[LDA] Hf4S5Te3 (#156) (remark: doubtful: it includes the strain energy of another functional's geometry): formation energy = -1.38 eV/atom
[PBEsol] Al2Si3Zr5 (#166): formation energy = -0.46 eV/atom